DFT results

At the rev-vdW-DF2 level, SiBr3CH3 adsorbed on Si-terminated Mo5Si3(110) (remark: an adsorbed state has a lower form, perhaps behind a barrier) shows a ΔZPE of adsorption of 0.02 eV, an adsorbate net charge from Bader charge analysis of -0.04 e, a work function shift on adsorption at 1 adsorbate per 1.01 nm² of -0.75 eV and a maximum harmonic vibrational wavenumber of the adsorbate of 3041 1/cm.

According to HSE06 hybrid DFT, Ag on a lattice site in diamond-cubic Ge (space group Fd-3m) (at the measured lattice, charge -2, spin 1/2, about Cs symmetry, nucleus: Ge with 3 Ge at 2.41 to 2.45 Å and 1 Ag at 2.43 Å, 3.95 Å from the atom with the most spin, mean of 2 alike) (remark: probably depends on the cell's size; sensitive to the k-mesh) has a spin density integrated over the atom's Voronoi cell of 0.056 electrons, a local s-channel spin population (PAW-sphere projection) of 0.006 electrons, a net p-electron spin within the atom's projector augmented-wave sphere of 0.025 electrons and a Nd↑ − Nd↓ in the atom's PAW sphere of 0.002 electrons.

At the r2SCAN on r2SCAN+rVV10 geometries level, a surface Sn atom (bonded to 5 O, and to O of the adsorbate; 1.9 Å below the adsorbate-free surface's top heavy atom) beside the adsorbed product of the step OH* + HCOOH → O2CH* + H2O on rutile SnO2(110) hydroxylated to 4.7 terminal OH and 4.7 bridging OH per nm² (θ = 0.78 nm⁻²) (remark: the product may have lower forms) shows an initial-state Bader charge of Sn (no core hole) of 2.58 e and a Bader charge of Sn with the core hole (hole charge included) of 2.90 e.

At the LAK on r2SCAN geometries level, an O atom (bonded to 4 Zn; 3.23 Å from the defect) at an O vacancy (charge 0; the missing O was bonded to 1 In and 3 Zn; nearest metals In at 1.7 Å, Zn at 1.8 Å, Zn at 2.1 Å, Zn at 2.5 Å and In at 3.3 Å) in amorphous In-Zn oxide (In:Zn = 1:3) (remark: such values missed their lab check; a learned potential made the glass; it may ionize in a larger cell) shows a ¹⁷O quadrupolar coupling constant C_Q of 2.25 MHz.

At the HSE06 hybrid DFT level, Ir replacing Ge in tetragonal GeO2 (charge 0, spin 1/2, about D2h symmetry, nucleus: O with 3 Ge at 1.88 to 1.91 Å, 3.93 Å from the atom with the most spin, mean of 8 alike) shows a smallest-magnitude principal value of the ¹⁷O hyperfine tensor of -0.31 MHz, a ¹⁷O A-tensor eigenvalue of intermediate magnitude of -0.35 MHz, a largest-magnitude principal value of the ¹⁷O hyperfine tensor of -1.78 MHz and a core-polarization contribution to the ¹⁷O isotropic hyperfine coupling constant of 0.23 MHz.

At the r2SCAN ΔSCF on r2SCAN+rVV10 geometries level, a C atom (in C2H6N; bonded to 3 H and N; one of 2 alike) of the adsorbed product of the step Hf(NMe2)4 → Hf(NMe2)3* + NMe2* on bare Al(111) (coverage 0.91 per nm²) (remark: not checked against measurements; the product may have lower forms) shows a core-level C 1s binding-energy shift (relative to C bonded to 3 H and N in gaseous Hf(NMe2)4, a mean over 8 such atoms, after adding the adsorbate-free surface's work function) of -1.22 eV, an initial-state part of the C 1s shift (relative to C bonded to 3 H and N in gaseous Hf(NMe2)4, a mean over 8 such atoms, after adding the adsorbate-free surface's work function) of 0.62 eV and a final-state (screening) part of the C 1s shift (relative to C bonded to 3 H and N in gaseous Hf(NMe2)4, a mean over 8 such atoms, after adding the adsorbate-free surface's work function) of -1.84 eV.

At the r2SCAN on HSE06 geometries level, a N–Mn defect pair (N(i)–Mn(Ga)) in wurtzite GaN (net charge +1, S = 2 spin state, roughly Cs-symmetric) (remark: a state with opposed spins is lower; not HSE06's ground state) shows a net spin magnetization summed over all Ga sites of 0.14 electrons, a net spin magnetization summed over all Mn sites of 2.99 electrons and a net spin magnetization summed over all N sites of 0.87 electrons.

According to DD-r2SCAN, a P–Al defect pair (P(C)–Al(Si)) in 4H-SiC (space group P6_3mc) (most stable configuration of each charge state) (remark: not checked against measurements) has a relaxation volume in charge state 0 of 14.7 Å^3, a biaxial strain coefficient of the formation energy, (001) plane, tensile strain positive, charge state q = 0 of -426 meV/% and a strain derivative of the defect formation energy under uniaxial tension along [100], charge state 0 of -170 meV/%.

According to TASK on r2SCAN geometries, Zn-substituted BAs (F-43m, B-site dopant fraction 6.25%, dopant concentration 2.3×10²¹ cm⁻³) (periodically repeated neutral dopants, lattice constants fixed at the undoped r2SCAN values, no SOC) (remark: the same calculation in HSE06 missed its lab check) has a calculated band-gap change ΔEg for jellium hole doping of the pure host to the same carrier concentration of 0.039 eV, an optical effective mass of the undoped host with the same number of holes in a jellium background of 0.343 m_e and an unscreened ħω_p (undoped host, same hole concentration in jellium) of 3.03 eV.

According to r2SCAN meta-GGA, Zn replacing Ti in anatase (TiO2) (total magnetic moment 1 μB for q = -1 and 0 μB for q = -2) (remark: one charge is never the lowest (negative U); such energies were too low in their lab check) has a vertical transition energy for radiative electron capture, initial charge state -1 of 0.96 eV.

According to r2SCAN meta-GGA, a F–Al defect pair (F(i)–Al(Si)) in α-quartz SiO2 (total magnetic moment 1 μB for q = -1 and 0 μB for q = -2) (remark: it has rearranged away from the named sites; the pair isn't bound at some charges; this method missed its lab check) has a (-/2-) CTL above the VBM of 2.75 eV and a (-/2-) CTL below the CBM of 3.85 eV.

At the PBE0-D3(BJ)//ωB97X-D3(BJ) level, the gas-phase ligand-exchange reaction MoH2Cl2 + BH3 → MoH3Cl + BH2Cl (remark: not checked against measurements) shows a ΔHr(T = 298 K) of 49.6 kJ/mol.

According to DFT-LDA, Hf0.5Zr0.5O2 + 12.5 at.% Tm (cation basis), orthorhombic Pbca, antipolar, with 3.12% of O sites empty to balance the dopant charge (zero external stress, random alloy modelled by one Hf14Zr14Tm4O62 SQS) (remark: not checked against measurements) has a shortest edge length of the pseudo-cubic unit cell of 5.011 Å, a bpc (apc ≤ bpc ≤ cpc) of 5.069 Å and a largest of the three pseudocubic cell lengths of 5.198 Å.

According to r2SCAN meta-GGA, Sb replacing Zn in zinc-blende ZnTe (total magnetic moment 0 μB for q = +1 and 1 μB for q = 0) (remark: one vibration describes it poorly; such barriers missed their lab check, and real ones can be far lower) has a classical e⁻ capture barrier (CCD curve crossing, q_initial = +1) of 0.00 eV and a Marcus-theory energy barrier to electron capture, initial charge +1 of 0.00 eV.

According to ωB97M-V/C-PCM//B3LYP-D4, the aqueous cleavage of the In-As bond of In(OH)2(H2O)-AsH2 (a cluster model of InAs) by acid hydrolysis with H3O⁺ (no further explicit waters, etchant at 1 mol/L, hydrolysis) (remark: this method missed its lab check; the change with temperature is unreliable; the metal has fewer neighbors than in many solids, so may react far more easily than its film; the metal may hold too few waters; with so few waters the barrier may be far off; ωB97M-V's barriers on metals are below measured ones) has a log10 of the pseudo-first-order Eyring rate constant per bond in s⁻¹ at 80 °C and 1 mol/L etchant of -8.8 and a log10 of the pseudo-first-order Eyring rate constant per bond in s⁻¹ at 160 °C and 1 mol/L etchant of -5.1.

At the HSE06 hybrid DFT level, F_O in amorphous In-Zn oxide (In:Zn = 1:5) (on a fourfold-coordinated O site with Zn (1.98, 2.01 Å) and In (2.16, 2.23 Å) neighbors in the defect-free host) (remark: a learned potential made the glass; not checked against measurements; one site in one model) shows a Fermi level, counted upwards from the conduction band minimum, at which the ion takes two electrons and parts into a neutral O vacancy and a distant ion (charge +1) of 0.62 eV.

According to LC-ωPBE-D3(BJ)/SMD//B3LYP-D4, the aqueous cleavage of the Si-N bond of Si(SiH3)(NH2)2-NHSiH3 (a cluster model of silicon-rich nitride) by HF (3 further explicit waters, etchant at 1 mol/L, associative path) (remark: this method missed its lab check) has a free energy of the Si–F bond-forming transition state TS1 relative to the isolated reactants at 25 °C of 5.5 kJ/mol.

According to PBEsol on HSE06 geometries, Os replacing Al in alpha-Al2O3 (space group R-3c) (charge 0, spin 1/2, about C3 symmetry, nucleus: O with 3 Al at 1.82 to 1.96 Å and 1 Os at 2.02 Å, 2.02 Å from the atom with the most spin, mean of 3 alike) has an isotropic ¹⁷O HFCC of -1.66 MHz, a uniaxial hyperfine constant b of the oxygen-17 nucleus (A∥ = a + 2b) of -5.91 MHz, a ¹⁷O quadrupolar coupling constant CQ of -3.16 MHz and a spin density integrated over the atom's Voronoi cell of 0.042 electrons.

According to r2SCAN+rVV10, a short-circuited metal-ferroelectric-metal capacitor of P4mm PbTiO3(001) with NbO2-terminated SrNbO3(001) as the metal (17 cation planes thick, ending in PbO, cubic perovskite SrNbO3 strained to fit the film, started as one domain, polarity named as it started, planes counted from the interface that the polarization points away from) (remark: not checked against measurements; the film split into two opposed domains, so its polarization and field are only means; the relaxation didn't fully converge) has a N(EF) in cation plane 1 of 0.0074 per eV per cation, a N(EF) in cation plane 2 of 0.61 per eV per cation, a N(EF) in cation plane 3 of 0.0071 per eV per cation, a N(EF) in cation plane 4 of 0.62 per eV per cation, a N(EF) in cation plane 5 of 0.0076 per eV per cation and a N(EF) in cation plane 6 of 0.72 per eV per cation.

At the r2SCAN meta-GGA level, an O atom (bonded to 1 Ga and 2 Zn; 2.81 Å from the defect) at interstitial H (charge -1; as H on metal; nearest metals Zn at 1.7 Å, Zn at 1.7 Å, Zn at 2.6 Å, Ga at 2.7 Å and Zn at 2.7 Å) in gallium zinc oxide (amorphous, 1 Ga per 2 Zn) (remark: not checked against measurements; a learned potential made the glass; usually not the lowest form at this charge; without the cell's charged background, about 0.2 eV higher per unit of positive charge; with the core hole its sign may differ) shows an O 1s XPS binding energy shift (initial-state approximation) referenced to the mean of all O sites in the defect-free film of -0.07 eV and an O 1s binding energy shift in the initial-state approximation, relative to the same atom without the defect of -0.16 eV.

According to ωB97X-D3(BJ), the NiCl···SiCl4 product complex formed by gas-phase abstraction from NiCl2 by SiCl3 (doublet state) has an integrated spin density on the atoms of reactant 1 of 1.00.

According to DFT-LDA, a bilayer of GaSe-type GaInS2 (S-Ga-In-S from the bottom) on PtSe2 sliding from AbC AccA to AbC BaaB stacking (stacking written from the bottom layer up, anion sites capitalized, lattice mismatch fully accommodated by strain) (remark: not checked against measurements) has a lattice const. of 3.669 Å, a Δ(V_vac,top − V_vac,bottom) of -133.2 mV, a 2D switchable OOP polarization (half the absolute change in dipole moment per area) of 0.590 pC/m, a sliding barrier out of AbC BaaB stacking of 23.33 meV per unit cell, a sliding barrier per area (out of AbC BaaB stacking) of 2.001 meV/Å² and an activation energy for interlayer sliding from AbC AccA stacking of 22.09 meV per unit cell.

According to r2SCAN on r2SCAN+rVV10 geometries, an F atom (bonded to Cl; accepting an H bond from O; one of 3 alike) of intact adsorbed ClF3 on dimerized (100) face of Si0.5Ge0.5, each dimer carrying OH on its silicon atom and H on its germanium atom, with the OH groups zigzagging from side to side along the row (θ = 0.82 nm⁻²) (remark: one random arrangement of the alloy; at best metastable, as a reacted form is lower; less sure, as electrons probably drifted into a level that the hole pulls down) has a Bader charge of F with the core hole (hole charge included) of 0.04 e and a Bader electrons gained by the adsorbate upon core-hole creation (overestimates the charge transfer) of 0.36.

According to rev-vdW-DF2, O2* → 2 O* on the Al-terminated (100) surface of NiAl (remark: this method missed its lab check; the path may rise further; it probably has a faster way to split; only an estimate, as no saddle converged) has an activation energy (Ea) relative to the adsorbed reactant state of 0.00 eV and a transition-state energy relative to the gas-phase reactant of -3.91 eV.